Computed values

At the RPBE level, a 2D sheet of Mo₂SSe₃ (uniaxially strained by +2% along a shortest lattice vector) shows an energy relative to the unstrained cell of 3.642 meV/atom and a uniaxial stress, positive in tension of 1.887 N/m.
According to DFT (PBEsol), Ga2AlSb3 [Imm2] (-3% uniaxial strain along [100]) has an energy relative to the unstrained cell of 7.063 meV/atom and a uniaxial stress, positive in tension of -2.615 GPa.
At the PET-MAD-S 1.6 (machine-learned potential) level, BaSrHfTiO₆ [Pmm2] ((001) plane strained biaxially by -3%) shows an energy relative to the unstrained cell of 26.63 meV/atom and a mean in-plane stress, positive in tension of -10.47 GPa.
According to DFT (PBEsol), BaSrHf₂O₆ [P4/mmm] (+1.5% (001) biaxial strain, out-of-plane dimension fixed) (remark: doubtful) has an energy relative to the unstrained cell of 7.834 meV/atom.